When the reaction O-H* + Ga2Cl6 → O-Ga2Cl5* + HCl (first ligand exchange) on hydroxylated α-Al2O3(0001), with 15.3 bridging OH per nm² (1.37 nm² cell) is calculated with r²SCAN+rVV10 (remark: this method missed its lab check on barriers; a barrierless path may exist; a higher saddle may lie on the way; other bonds change too), the reverse reaction barrier relative to the adsorbed product state is 0.50 eV.
When a recoil event initiated on the oxygen sublattice of HfO₂ (monoclinic baddeleyite structure with a < b < c and β = 99°, knocked-on atom with 3 bonded Hf neighbours, 192-atom cell, 0 K, initial velocity along [-0.48 0.21 1], 46° from aiming at a bonded neighbour, path missing the O atom 2.5 Å ahead by 1.1 Å, single trajectory after a 88.7 eV recoil) is calculated with r²SCAN molecular dynamics (remark: the pseudopotentials are a few % off in the closest collision), the time of maximum E_pot is 10.3 fs, the recoil atom displacement at peak potential energy is 2.95 Å, the closest approach between any two hafnium atoms in the cell is 2.60 Å, the closest approach between any hafnium atom and any oxygen atom in the cell is 1.09 Å and the closest approach between any two oxygen atoms in the cell is 0.98 Å.
When vacancy-mediated Sc diffusion in Ti₂N (P4₂/mnm, no. 136) (Ti-site substitutional–vacancy pair, vacancy also on the Ti site) is calculated with r2SCAN, the m_Sc, lowest-energy state is 0 Bohr magnetons, the relaxation volume Ω_rel of the lowest-energy state is 1.5 Å3 and the minimum Sc-N distance in the ground state is 2.11 Å.
We ran optB88-vdW//rev-vdW-DF2 on the reaction Sc(Me-amd)Cp2(g) + SiH3Cl(g) → ScSi(s) + 5/2 CpH(g) + 3/2 HCN(g) + 9/4 H2(g) + 1/4 N2(g) + HCl(g) (Me-amd: N,N'-dimethylacetamidinate) (remark: this method missed its lab check, putting depositions too far uphill) and found that its electronic reaction energy ΔEr is 6.76 eV, its Gibbs reaction energy at 200 °C, all gases at 1 bar each is 2.59 eV, its Gibbs reaction energy at 300 °C, all gases at 1 bar each is 1.84 eV and its Gibbs reaction energy at 400 °C, all gases at 1 bar each is 1.10 eV.